Calculations on CuMg₂InSe₄ [Cm] with r2SCAN+rVV10 yield a formation energy from the elements of -1.0 eV per atom.